First-principles data

- TiNiAl5 (R3m), Si substituting for Al (site 5 of 5), 1 in 20: PBEsol density of states within about 0.4 eV of the Fermi level 0.515 states/eV per atom